Computed values

LAK on r²SCAN geometries gives a Zn atom (bonded to 5 O; 3.97 Å from the defect) at interstitial H (charge -1; as H on metal; nearest metals In at 1.9 Å, In at 2.3 Å, Ga at 3.2 Å, In at 3.2 Å and In at 3.3 Å) in amorphous InGaZnO4 of low density (5.53 g/cm³) (remark: such values missed their lab check; a learned potential made the glass; usually not the lowest form at this charge) a ⁶⁷Zn C_Q of 17.5 MHz.